DFT results

| formula | system | method | remark | harmonic vibrational frequency [cm^-1] |
|---|---|---|---|---|
| α-cristobalite SiO2(101) with 4.9 single silanols per nm² | band of the torsion of OH bonded to Si (mixed with the skeletal bend at B bonded to three O; one mode per cell) at the reacting site after the step B-O-H* + Hf(NMe2)4 → B-O-Hf(NMe2)3* + HNMe2 (earlier: BCl3 binds at O-H and loses Cl as HCl, then H2O replaces the grafted group's Cl with OH, releasing HCl (twice)), 1.6 nm² cell | rev-vdW-DF2 | such values missed their lab check in r2SCAN+rVV10; the product may have lower forms; less sure, as it couples to atoms that were held | 735 |